DFT results

| crystal | space group | method | result |
|---|---|---|---|
| CuTiPSe5 | P-1 | r2SCAN+rVV10 | mean electron effective mass 1.50 m_e |
| C12H10Br2FeN2O6 | P21/c | r2SCAN+rVV10 | shear modulus 12.3 GPa; Young's modulus 32.0 GPa; Poisson ratio 0.30; density 2.35 g/cm³; hydrostatic bulk modulus 23.3 GPa; universal anisotropy index 2.7 |
| Cs3TlO2 | Pmmn | HSE06 | calculated least direct gap 1.58 eV; calculated band gap with spin-orbit coupling 1.60 eV; calculated least direct gap with spin-orbit coupling 1.60 eV |
| Mg2MnAsO6 | P1 | HSE06 | calculated least direct gap 2.81 eV |
| Ca2Ag15In2 | R-3m | r2SCAN | mean Bader charge (Ca) 1.47 e; mean Bader charge (Ag) -0.22 e; mean Bader charge (In) 0.20 e |
| Rb2Np3IrO12 | P1 | r2SCAN+U | electrons per atom (filled shells, Rb 4p) 6.0; band centre from the valence band top (filled shells, Rb 4p) -10.78 eV; electrons per atom (filled shells, Np 6d) 1.6; band centre from the valence band top (filled shells, Np 6d) -4.64 eV; electrons per atom (filled shells, Np 5f) 3.6; band centre from the valence band top (filled shells, Np 5f) -2.69 eV |
| FrNp2F8 | C2/m | r2SCAN | calculated band gap with spin-orbit coupling 0.00 eV |
| Ba3Dy2O5Cl2 | I4/mmm | r2SCAN | mean electron effective mass 0.65 m_e |
| Fe2TiO5 | P1 | r2SCAN+U | net magnetic moment 0.31 μB/atom |
| TiMo2Cr2 | Cmcm | r2SCAN | resistivity times mean free path along worst axis 16.0 ×10⁻¹⁶ Ω m²; spin polarisation of current -11 % |
| MgAu2Zn | P4/mmm | r2SCAN | absorption of a small sphere in water (400 to 700 nm) 8.7 μm²/μm³; absorption of a small sphere in water (700 to 1350 nm) 2.9 μm²/μm³ |
| RhPtZn3Sn2 | P63/mmc | r2SCAN | unscreened plasma energy of free electrons 5.51 eV; least unscreened plasma energy over polarisations 4.41 eV; lowest plasmon 13.92 eV; plasmonic quality −ε1/ε2 at 633 nm 0.15; sunlight absorbed by an opaque piece 38 %; daylight through a 10 nm film 31 % |
| La2Ni5Zn5 | Pmmm | r2SCAN | plasma frequency 4.28 eV; rms Fermi velocity 4.35 ×10⁵ m/s; resistivity times mean free path 12.3 ×10⁻¹⁶ Ω m²; lowest plasma frequency 3.13 eV; highest plasma frequency 5.82 eV; resistivity times mean free path along best axis 7.36 ×10⁻¹⁶ Ω m² |
| Ca2Pd4InAs3 | P-4m2 | r2SCAN | plasma frequency 4.14 eV; rms Fermi velocity 5.14 ×10⁵ m/s; resistivity times mean free path 15.2 ×10⁻¹⁶ Ω m²; lowest plasma frequency 3.74 eV; highest plasma frequency 4.32 eV; resistivity times mean free path along best axis 13.4 ×10⁻¹⁶ Ω m² |
| HgCdSe2 | I-42d | r2SCAN+rVV10 | field gradient Vzz (Cd) -0.28 ×10²¹ V/m²; field gradient's asymmetry (Cd) 0.00; field gradient Vzz (Se) -5.38 ×10²¹ V/m²; field gradient's asymmetry (Se) 0.99 |
| tetragonal perovskite NaTaO3 | - | r2SCAN | electron mass (in the ab plane) 0.64 m_e; electron mass (along c) 0.30 m_e |
| Sr2OIBr | C2/m | r2SCAN+SOC | valence spin splitting 0.00 meV; valence spin splitting coefficient α 0.00 eV Å; conduction spin splitting 0.00 meV; conduction spin splitting coefficient α 0.00 eV Å |
| Sc3AgO | I4/mcm | r2SCAN | reflectance (450 nm) 45 %; reflectance (550 nm) 44 %; reflectance (633 nm) 49 %; reflectance (650 nm) 49 % |
| SrTi2Ir2 | I4/mmm | r2SCAN | permittivity at 633 nm (ε1) 5.9; permittivity at 633 nm (ε2) 16 |
| Sc3MgC | C2/m | r2SCAN | nearest neighbours (Sc–C) 2.18 Å; nearest neighbours (Sc–Mg) 3.17 Å |
| Y4GeCSb | Cmcm | r2SCAN | reflectance (450 nm) 38 %; reflectance (550 nm) 41 %; reflectance (633 nm) 39 %; reflectance (650 nm) 38 % |
| AuSe3 | Pnma | r2SCAN+rVV10 | states at Fermi level with spin-orbit coupling 0.43 per eV per atom |
| MnIn2TiO6 | R3 | r2SCAN+U | mean spins with what they induce (Mn) 5 μB |
| CuBr2·4H2O | P21/c | r2SCAN+U+rVV10 | nearest neighbours (O–H) 0.98 Å; nearest neighbours (Cu–O) 1.97 Å; nearest neighbours (H–Br) 2.40 Å |
| SrCu2Al3 | Cmcm | r2SCAN | volume 18.3 Å³/atom |
| C9H9BN6O3 | P63/m | r2SCAN+rVV10 | mean Bader charge (C) 0.80 e; mean Bader charge (H) 0.30 e; mean Bader charge (B) 2.41 e; mean Bader charge (O) -1.47 e; mean Bader charge (N) -1.32 e |
| YMg2Ag | Cmcm | r2SCAN | absorption of a small sphere in water (400 to 700 nm) 25 μm²/μm³; absorption of a small sphere in water (700 to 1350 nm) 4.5 μm²/μm³ |
| HfTiMnIr | F-43m | r2SCAN | volume 15.2 Å³/atom |
| Rb2ScPuSe4 | P2/m | r2SCAN+rVV10 shifted to the HSE06 gap | refractive index at long wavelengths 2.36; electronic permittivity 5.59; refractive index at 589 nm 2.66; birefringence at long wavelengths 0.237; birefringence at 589 nm 0.542; onset of direct absorption at 1 per μm 1.97 eV |
| Ca3Ge2N2 | P21/m | r2SCAN | colour CIELAB (L*) 62; colour CIELAB (a*) -7; colour CIELAB (b*) -2; colour CIELAB (C*) 7 |
| Tl2NiCl2F2 | C2/m | r2SCAN+U+rVV10 | electrons per atom (filled shells, Cl 3p) 5.5; band centre from the valence band top (filled shells, Cl 3p) -2.10 eV; electrons per atom (filled shells, F 2p) 5.6; band centre from the valence band top (filled shells, F 2p) -3.39 eV |
| Li2CrTiO4 | Pnma | r2SCAN+U | mean Bader basin volume (Li) 3.0 Å³; mean Bader basin volume (Cr) 7.6 Å³; mean Bader basin volume (Ti) 7.8 Å³; mean Bader basin volume (O) 12.8 Å³ |